DFT results

crystal; symmetry; functional; energy spacing of the two uppermost valence bands [eV]
BaSrSi; Pnma; r2SCAN; 0.22
Tl2(SeH)I; P2_1/m; r2SCAN+rVV10; 0.23
NaBiMgBr6; P-31c; r2SCAN+rVV10; 0.00
Sr2Se3; C2/c; r2SCAN+rVV10; 0.06
PbSe2O5; P2_1/c; r2SCAN; 0.00
CaAl4Si2O11; Cc; r2SCAN; 0.11
MgNb2Rh3Sb3; Cc; r2SCAN; 0.06
GaPaF6; Fm-3m; r2SCAN; 2.56
RbReO4; I41/a; r2SCAN; 0.00
RbScSn2F8; P-1; r2SCAN; 1.27
SrCa2Sc6O12; P-3; r2SCAN; 0.00
Tl3PmSb2S6; C2/m; r2SCAN+rVV10; 0.01
PbInBr3; P2_1/m; r2SCAN+rVV10; 0.03
Li4PtSiO6; C2; r2SCAN; 0.22
PrPmO2(O2); Cm; r2SCAN; 0.41
Ra2H3Cl; P-3m1; r2SCAN; 2.15
NaTlMg2F6; P4/mmm; r2SCAN; 1.80
cubic SrHfO3; Pm-3m; r2SCAN; 0.00
Rb4ZnH6; Cm; r2SCAN; 0.24
C8H6Br4; P-1; r2SCAN+rVV10; 0.01
Ba3Hf2TiO9; P-3m1; r2SCAN; 0.00
InSbO4; P21/c; r2SCAN; 0.27
Tl3Er2YS6; C2/m; r2SCAN+rVV10; 1.03
Rb2Ti3O7; P2_1/m; r2SCAN; 0.00